First-principles data

Q: What does r²SCAN give for RuPdIn₂ in P4/mmm?
A: The Ru 4d PDOS at E_F (states/eV/Ru atom) is 0.38, the Pd 4d PDOS at E_F (states/eV/Pd atom) is 0.14, the In 5s PDOS at E_F (states/eV/In atom) is 0.020 and the In 5p PDOS at E_F (states/eV/In atom) is 0.16.

Q: What does r²SCAN+rVV10 give for La₆Sb₂PSe₃ in C2/m?
A: The La 5d PDOS at E_F (states/eV/La atom) is 0.58, the La 4f PDOS at E_F (states/eV/La atom) is 0.10, the Sb 5s PDOS at E_F (states/eV/Sb atom) is 0.002, the Sb 5p PDOS at E_F (states/eV/Sb atom) is 0.090, the P 3p PDOS at E_F (states/eV/P atom) is 0.046 and the Se 4p PDOS at E_F (states/eV/Se atom) is 0.054.

Task: estimate the r²SCAN result for Mg3Ag7In2 in I4/mmm.
Answer: Ag 4d PDOS at E_F (states/eV/Ag atom) 0.034, In 5s PDOS at E_F (states/eV/In atom) 0.075 and In 5p PDOS at E_F (states/eV/In atom) 0.50

Q: What does r²SCAN give for Ni₂MnIn in Fm-3m?
A: The Ni 3d PDOS at E_F (states/eV/Ni atom) is 1.12, the Mn 3d PDOS at E_F (states/eV/Mn atom) is 0.30, the In 5s PDOS at E_F (states/eV/In atom) is 0.056 and the In 5p PDOS at E_F (states/eV/In atom) is 0.43.

Task: estimate the r²SCAN result for SmPtGa in Pnma.
Answer: Sm 5d PDOS at E_F (states/eV/Sm atom) 0.59, Pt 5d PDOS at E_F (states/eV/Pt atom) 0.20, Ga 4s PDOS at E_F (states/eV/Ga atom) 0.043 and Ga 4p PDOS at E_F (states/eV/Ga atom) 0.59

Task: estimate the r²SCAN result for Ti2Ta4V in P-1.
Answer: Ti 3d PDOS at E_F (states/eV/Ti atom) 1.20, Ta 5d PDOS at E_F (states/eV/Ta atom) 0.86 and V 3d PDOS at E_F (states/eV/V atom) 0.85

Task: estimate the r²SCAN+U result for CuPd2O4 in Fd-3m.
Answer: Cu 3d PDOS at E_F (states/eV/Cu atom) 0.18, Pd 4d PDOS at E_F (states/eV/Pd atom) 0.76 and O 2p PDOS at E_F (states/eV/O atom) 0.32

Task: estimate the r²SCAN result for Ti₄MoGa₃ in I4/mmm.
Answer: Ti 3d PDOS at E_F (states/eV/Ti atom) 1.00, Mo 4d PDOS at E_F (states/eV/Mo atom) 0.18, Ga 4s PDOS at E_F (states/eV/Ga atom) 0.006 and Ga 4p PDOS at E_F (states/eV/Ga atom) 0.099

Q: What does r²SCAN give for Sc₃Se₂ in Pnma?
A: The Sc 3d PDOS at E_F (states/eV/Sc atom) is 0.55 and the Se 4p PDOS at E_F (states/eV/Se atom) is 0.036.

Task: estimate the r²SCAN result for Mo₃OsBe₈ in P3m1.
Answer: Mo 4d PDOS at E_F (states/eV/Mo atom) 0.61 and Os 5d PDOS at E_F (states/eV/Os atom) 0.50

Task: estimate the r²SCAN result for Sc₂RhSi₂ in C2/m.
Answer: Sc 3d PDOS at E_F (states/eV/Sc atom) 0.73, Rh 4d PDOS at E_F (states/eV/Rh atom) 0.44 and Si 3p PDOS at E_F (states/eV/Si atom) 0.20

Task: estimate the r²SCAN result for InGa₈ in I4/mmm.
Answer: In 5s PDOS at E_F (states/eV/In atom) 0.11, In 5p PDOS at E_F (states/eV/In atom) 0.17, Ga 4s PDOS at E_F (states/eV/Ga atom) 0.10 and Ga 4p PDOS at E_F (states/eV/Ga atom) 0.22